Computed values

NbCuGa2 intermetallic [No. 123], (100) facet, top layer NbGa, then CuGa and, on the other side, top layer CuGa, then NbGa
functional: DFT (r2SCAN)
mean surface energy: 1.76 J/m²
mean tensile surface stress averaged over directions: 2.6 N/m

AcBi3S6 [P21/m], F on S's site, site 2e at 0.57 0.25 0.9, in the growth that favours it most
functional: r²SCAN+rVV10 with HSE06 band edges
remark: further charges may be stable
formation energy with Fermi level at valence band top (charge +1): -0.04 eV
formation energy with Fermi level at valence band top (charge -1): 3.42 eV